DFT results

| Crystal | System | Theory | Remark | ¹⁷O QCC (C_Q) [MHz] | Asymmetry parameter of the nuclear quadrupole interaction |
|---|---|---|---|---|---|
| amorphous InGaZnO4 (cooled at 270 K/ps) | O atom (bonded to 1 Ga and 3 Zn; to 1 Ga and 2 Zn without the defect; 2.46 Å from the defect) at interstitial H (charge -1; as H on metal; nearest metals Zn at 1.7 Å, Zn at 1.7 Å, Zn at 2.4 Å, Zn at 2.5 Å and Zn at 3.0 Å) | r²SCAN | such values missed their lab check; a learned potential made the glass; usually not the lowest form at this charge | -3.61 | 0.66 |